Simulation summary

* SiO2(101) (α-cristobalite, 4.9 single silanols/nm²), reaction O-AlMeCl* + H2O2 → O-AlCl(OMe)* + H2O (oxidant's insertion; following O-H* + AlMe2Cl → O-AlMeCl* + CH4; the grafted Al is bonded to one O and one OH of the surface), 1.63 nm² cell: transition-state theory on r2SCAN+rVV10 (remark: not checked against measurements; a higher saddle may lie on the way) log10 of the reaction rate per free site (s⁻¹) from the gas phase at 1 Torr and 100 °C -2.0, log10 of the reaction rate per free site (s⁻¹) from the gas phase at 1 Torr and 200 °C -1.4, log10 of the reaction rate per free site (s⁻¹) from the gas phase at 1 Torr and 300 °C -0.9, log10 of the reaction rate per free site (s⁻¹) from the gas phase at 1 Torr and 400 °C -0.5, lg(k/s⁻¹) for passage over the barrier from the adsorbed state at 100 °C -2.0, lg(k/s⁻¹) for passage over the barrier from the adsorbed state at 200 °C 1.2
* Ge(111) surface with each topmost Ge atom bonded to one H atom, etch step (*Ge)Si(OH)3 + HF(g) → *GeH + SiF(OH)3(g) (HF breaking the last Si-Ge back bond), 1.25 nm² cell: transition-state theory on HSE06-D3(BJ)//r2SCAN+rVV10 with a ωB97M-V cluster correction (remark: r2SCAN+rVV10 missed its lab check on barriers) log10 of the reaction rate per free site in s⁻¹ from the gas phase at 1 Torr and 25 °C -18.7, log10 of the reaction rate per free site in s⁻¹ from the gas phase at 1 Torr and 250 °C -9.9, log10 of the reaction rate per free site in s⁻¹ from the gas phase at 1 Torr and 600 °C -5.2, log10 of the rate constant in s⁻¹ for passage from the adsorbed state through the TS at 25 °C -15.4, log10 of the rate constant in s⁻¹ for passage from the adsorbed state through the TS at 250 °C -3.6, log10 of the rate constant in s⁻¹ for passage from the adsorbed state through the TS at 600 °C 2.7
* Si0.5Ge0.5(100), with OH on each dimer's Si and H on its Ge, on alternate sides of the row, reaction O-H* + Si2Cl6 → O-Si(SiCl3)Cl2* + HCl (first ligand exchange; SiCl3 = trichlorosilyl), 1.22 nm² cell: transition-state theory on HSE06-D3(BJ)//r2SCAN+rVV10 (remark: r2SCAN+rVV10 missed its lab check on barriers; one random arrangement of the alloy) log10 of the reaction rate per free site in s⁻¹ from the gas at 1 Torr and 100 °C 0.9, log10 of the reaction rate per free site in s⁻¹ from the gas at 1 Torr and 200 °C 0.5, log10 of the reaction rate per free site in s⁻¹ from the gas at 1 Torr and 300 °C 0.3, log10 of the reaction rate per free site in s⁻¹ from the gas at 1 Torr and 400 °C 0.1, common logarithm of the rate constant in s⁻¹ for the adsorbed reactant to cross the barrier at 100 °C 5.1, common logarithm of the rate constant in s⁻¹ for the adsorbed reactant to cross the barrier at 200 °C 6.5
* Si(110) surface with each topmost Si atom bonded to one H atom, etch step (*Si)(*SiH)2Si• + SF6(g) → (*Si)(*SiH)2SiF + SF5(g) (the dangling bond taking F from SF6), 1.25 nm² cell: transition-state theory on HSE06-D3(BJ)//r2SCAN+rVV10 with a ωB97M-V cluster correction (remark: r2SCAN+rVV10 missed its lab check on barriers; semilocal DFT tends to lower or remove radicals' barriers) log10 of the reaction rate per free site in s⁻¹ from the gas phase at 1 Torr and 25 °C -5.0, log10 of the reaction rate per free site in s⁻¹ from the gas phase at 1 Torr and 250 °C -1.2, log10 of the reaction rate per free site in s⁻¹ from the gas phase at 1 Torr and 600 °C 1.0, log10 of the rate constant in s⁻¹ for passage from the adsorbed state through the TS at 25 °C 3.1, log10 of the rate constant in s⁻¹ for passage from the adsorbed state through the TS at 250 °C 7.6